Simulation summary

* Mo3Al8 in No. 12, Cl replacing Al, Al on Wyckoff site 4i with its nearest neighbor (Al) at 2.68 Å, monoclinic β = 101°: DFT-r2SCAN (remark: not checked against measurements) defect formation energy relative to the lowest-energy Cl site at the Al-rich limit where a native defect becomes spontaneous 2.52 eV, defect formation energy relative to the lowest-energy Cl site at the Mo-rich limit where a native defect becomes spontaneous 0.00 eV, formation energy relative to the most stable Cl site, at the midpoint of the chemical potential range 0.61 eV
* CoSi2 in No. 225, Cl at an interstitial site: DFT-PBEsol (remark: not checked against measurements; a host atom left its site as it relaxed; may depend on the cell's size) defect formation energy relative to the lowest-energy Cl site at the Co-rich limit where a native defect becomes spontaneous 2.50 eV, defect formation energy relative to the lowest-energy Cl site at the Si-rich limit where a native defect becomes spontaneous 3.22 eV, formation energy relative to the most stable Cl site, at the midpoint of the chemical potential range 2.80 eV
* TaAl3 in No. 139, Cl at an interstitial site, tetragonal D0_22-ordered, space group I4/mmm (No. 139): DFT-r2SCAN (remark: not checked against measurements; may not be converged with the cell's size) defect formation energy relative to the lowest-energy Cl site at the Al-rich limit where a native defect becomes spontaneous 4.98 eV, defect formation energy relative to the lowest-energy Cl site at the Ta-rich limit where a native defect becomes spontaneous 2.83 eV, formation energy relative to the most stable Cl site, at the midpoint of the chemical potential range 3.74 eV
* ZrAl in Cmcm, off-center Cl on Zr's site: DFT-r2SCAN (remark: not checked against measurements) defect formation energy relative to the lowest-energy Cl site at the Zr-rich limit where a native defect becomes spontaneous 3.22 eV, defect formation energy relative to the lowest-energy Cl site at the Al-rich limit where a native defect becomes spontaneous 0.54 eV, formation energy relative to the most stable Cl site, at the midpoint of the chemical potential range 1.88 eV
* Al3Pd2 in No. 164, off-center substitutional Cl at the Pd site: RPBE (remark: not checked against measurements) defect formation energy relative to the lowest-energy Cl site at the Pd-rich limit where a native defect becomes spontaneous 0.08 eV, defect formation energy relative to the lowest-energy Cl site at the Al-rich limit where a native defect becomes spontaneous 0.00 eV, formation energy relative to the most stable Cl site, at the midpoint of the chemical potential range 0.00 eV
* CaSi in No. 63, off-center substitutional Cl at the Ca site: DFT-PBEsol (remark: not checked against measurements) defect formation energy relative to the lowest-energy Cl site at the Ca-rich limit where a native defect becomes spontaneous 4.38 eV, defect formation energy relative to the lowest-energy Cl site at the Si-rich limit where a native defect becomes spontaneous 0.00 eV, formation energy relative to the most stable Cl site, at the midpoint of the chemical potential range 1.83 eV
* Ta2Si in No. 140, off-center substitutional Cl at the Ta site: DFT-r2SCAN (remark: not checked against measurements) defect formation energy relative to the lowest-energy Cl site at the Ta-rich limit where a native defect becomes spontaneous 3.21 eV, defect formation energy relative to the lowest-energy Cl site at the Si-rich limit where a native defect becomes spontaneous 0.00 eV, formation energy relative to the most stable Cl site, at the midpoint of the chemical potential range 0.03 eV
* Al3Cu2 in No. 164, off-center substitutional Cl at the Cu site: RPBE (remark: not checked against measurements) defect formation energy relative to the lowest-energy Cl site at the Cu-rich limit where a native defect becomes spontaneous 0.00 eV, defect formation energy relative to the lowest-energy Cl site at the Al-rich limit where a native defect becomes spontaneous 0.00 eV, formation energy relative to the most stable Cl site, at the midpoint of the chemical potential range 0.00 eV
* Al3Nb in I4/mmm, Cl on Al's site, the 4d Al site, D022 structure: RPBE (remark: not checked against measurements) defect formation energy relative to the lowest-energy Cl site at the Al-rich limit where a native defect becomes spontaneous 2.83 eV, defect formation energy relative to the lowest-energy Cl site at the Nb-rich limit where a native defect becomes spontaneous 0.00 eV, formation energy relative to the most stable Cl site, at the midpoint of the chemical potential range 0.92 eV
* LuSi in No. 63, Cl at an interstitial site: DFT-PBEsol (remark: not checked against measurements) defect formation energy relative to the lowest-energy Cl site at the Lu-rich limit where a native defect becomes spontaneous 3.14 eV, defect formation energy relative to the lowest-energy Cl site at the Si-rich limit where a native defect becomes spontaneous 0.51 eV, formation energy relative to the most stable Cl site, at the midpoint of the chemical potential range 1.37 eV
* Ni5Al3 in Cmmm, Cl on Al's site, the 2b Al site, with the a axis shorter than b: DFT-r2SCAN (remark: not checked against measurements) defect formation energy relative to the lowest-energy Cl site at the Ni-rich limit where a native defect becomes spontaneous 0.05 eV, defect formation energy relative to the lowest-energy Cl site at the Al-rich limit where a native defect becomes spontaneous 0.29 eV, formation energy relative to the most stable Cl site, at the midpoint of the chemical potential range 0.05 eV
* Al3Ti in I4/mmm, Cl on Al's site, the 4d Al site, D022 structure: RPBE (remark: not checked against measurements) defect formation energy relative to the lowest-energy Cl site at the Al-rich limit where a native defect becomes spontaneous 0.95 eV, defect formation energy relative to the lowest-energy Cl site at the Ti-rich limit where a native defect becomes spontaneous 0.40 eV, formation energy relative to the most stable Cl site, at the midpoint of the chemical potential range 0.40 eV
* Rh in No. 225, substitutional Cl: DFT-r2SCAN (remark: not checked against measurements) site energy of Cl relative to its most favourable site, E_f − E_f,min 0.00 eV
* Ni2Si in No. 62, Cl replacing Ni, Ni (4c), 1NN: Si, 2.32 Å: DFT-PBEsol (remark: not checked against measurements) defect formation energy relative to the lowest-energy Cl site at the Ni-rich limit where a native defect becomes spontaneous 2.55 eV, defect formation energy relative to the lowest-energy Cl site at the Si-rich limit where a native defect becomes spontaneous 0.00 eV, formation energy relative to the most stable Cl site, at the midpoint of the chemical potential range 0.91 eV
* Ta in No. 229, off-center substitutional Cl at the Ta site: DFT-PBEsol (remark: not checked against measurements) site energy of Cl relative to its most favourable site, E_f − E_f,min 0.02 eV
* AlPd in No. 198, Cl replacing Al: DFT-PBEsol (remark: not checked against measurements) defect formation energy relative to the lowest-energy Cl site at the Pd-rich limit where a native defect becomes spontaneous 0.00 eV, defect formation energy relative to the lowest-energy Cl site at the Al-rich limit where a native defect becomes spontaneous 1.38 eV, formation energy relative to the most stable Cl site, at the midpoint of the chemical potential range 0.00 eV